First-principles data

1. Li2Sb2Se3S [#6]: GGA-PBE (remark: doubtful: the cell and its end members may not have kept one structure) energy relative to the composition-weighted average of LiSbS2 and LiSbSe2 in their P21/m forms 10.53 meV atom⁻¹